DFT results

[EAM (force field)] orthorhombic AgAuPb8 (space group C222, orthorhombic): atomic volume = 29.7 Å³ per atom
[PBE] orthorhombic KO3Cl (space group Pnma, orthorhombic), (100) surface, d_slab = 6.9 Å: electron affinity = 1.00 eV
[PBEsol] beta-pyrochlore CsW2O6: computed bandgap energy = 0.00 eV
[PW91] orthorhombic CoPtSi2 (space group Pmn2_1, orthorhombic), (100) surface, d_slab = 5.1 Å: N(E) within ~0.2 eV of EF = 0.507 states/eV per atom